Simulation summary

According to DFT (PBEsol), AlScN2 [P4/mmm] (at 1.5 GPa) has a lowest optical phonon frequency at Γ (imaginary shown as negative) of 193.2 1/cm.

According to optPBE-vdW, EuOH [R-3m] (-4.5% biaxial strain parallel to (0001)) has a lowest optical phonon frequency at Γ (imaginary shown as negative) of 95.49 1/cm.

At the rVV10 level, TiHfSe6 [Pm] (constrained to the HfTiS6 lattice) shows a lowest optical phonon frequency at Γ (imaginary shown as negative) of 53.66 1/cm.

At the r2SCAN meta-GGA level, AgSr [R-3m] shows a lowest optical phonon frequency at Γ (imaginary shown as negative) of 58.98 1/cm.

At the r2SCAN meta-GGA level, Ba2CaGeTe4 [P2/m] shows a lowest optical phonon frequency at Γ (imaginary shown as negative) of -61.64 1/cm, a direction-averaged optical dielectric constant of 7.961 and a direction-averaged n(0) of 2.821.

At the DFT (PBEsol) level, TaLa2KS4O2 [P-1] shows a lowest optical phonon frequency at Γ (imaginary shown as negative) of 54.74 1/cm, a direction-averaged optical dielectric constant of 6.411 and a direction-averaged n(0) of 2.532.

According to PET-OMAD-S (machine-learned potential), B19 PtMo (shear strain of +3.6% between the [010] and [001] directions) has a lowest optical phonon frequency at Γ (imaginary shown as negative) of 86.21 1/cm.

According to r2SCAN meta-GGA, Al2GaInN4 [C2/m] has a lowest optical phonon frequency at Γ (imaginary shown as negative) of 144.0 1/cm.

At the DFT (PBEsol) level, Ti2VSi2Ge [Cmmm] shows a lowest optical phonon frequency at Γ (imaginary shown as negative) of 58.91 1/cm, an electron-phonon interaction constant lambda of 0.867 and a mean free path le of conduction electrons at 300 K of 2.903 nm.

At the r2SCAN meta-GGA level, B5N2P2As [I-4m2] shows a lowest optical phonon frequency at Γ (imaginary shown as negative) of 166.9 1/cm.

At the DFT (PBEsol) level, ScBiSbInO6 [R3] (at 4 GPa) shows a lowest optical phonon frequency at Γ (imaginary shown as negative) of 92.47 1/cm, a direction-averaged optical dielectric constant of 6.015, a direction-averaged n(0) of 2.453 and an extraordinary minus ordinary refractive index of -0.123.

According to DFT (PBEsol), Sc2Se [P6_3mc] (constrained to the Sc2S lattice) has a lowest optical phonon frequency at Γ (imaginary shown as negative) of 69.78 1/cm.